rhombohedral Cs3Rb2CuBi2 (R-3m) by DFT (r2SCAN) => C44 3.82 GPa, Hill-averaged Poisson ratio 0.303, longitudinal wave speed c_L in a polycrystal 2.111 km/s, transverse acoustic velocity v_T in polycrystalline form 1.122 km/s, Debye temperature (elastic) 105.5 K
SnGeS3 (P21/c), sheet, 1 layer by r²SCAN+rVV10 => valence band maximum below the vacuum level 5.9 eV
AuTlBr4 (C2/m), sheet, 3 layers by hybrid DFT (HSE06) => calculated energy band gap 1.6 eV
orthorhombic NbCoB2 (010) (Pnma), thickness t = 6.3 Å by DFT-LDA => WF 4.6 eV
CoPt8 (I4/mmm), (100) surface, 4.1 Å film by DFT (PBEsol) => net magnetic moment μ 0.7 μB per atom
monoclinic InGa2AsSb2 (Cm) by DFT (PBEsol) => Debye temperature (elastic) 246.8 K
monoclinic ordered Cd0.75Hg0.25Se0.25Te0.75 (010) (Cm), thickness t = 9.1 Å by HISS => E_vac − E_CBM 3.9 eV
A15 niobium-germanium (Pm-3n), Sc_Nb center, 16.7% Sc doping by DFT-LDA => density of states N(E) averaged over approximately E_F ± 0.4 eV 1.134 states/eV per atom